Simulation summary

r2SCAN run on HfZrZn2 [Fm-3m], (331) surface finished: workfunction = 3.91 eV
HSE06 with spin-orbit coupling run on ZrSe2 [P-3m1] finished: calculated VBM–CBM gap = 0.55 eV [observed: band gap 1.1 eV (1T)]
r2SCAN run on (31-1) MgHf3N4 surface [C2/m] finished: workfunction = 1.90 eV
the study of a defect in DD-RSH-CAM (with r²SCAN+rVV10's lattice and size correction) run on Mg3Te2Se [Cc], interstitial Al atom finished: donor ionisation energy EC − ED calculated with DD-RSH-CAM = 0.69 eV, defect acceptor ionization energy EA − EV from DD-RSH-CAM = 3.34 eV, deepest defect level from the nearest band edge (DD-RSH-CAM) = 1.54 eV